First-principles data

CsF6InZn (space group P312) | PET-MAD-S 1.6+D3(BJ) (machine-learned potential) | volume per atom 18.9 Å³ per atom
Si2W3 (space group P4/mbm), biaxially strained by -1% in the (001) plane | vdW-DF-cx (remark: doubtful) | mean density of states in a window of roughly ±0.2 eV centred on EF 0.492 states/eV per atom
InN6Sc4Y (space group P3m1) | GW (G0W0 from HSE06) | calculated bandgap energy 1.48 eV
CaMgAl4 (space group F-43m) | PBEsol | volume per atom 19.8 Å³ per atom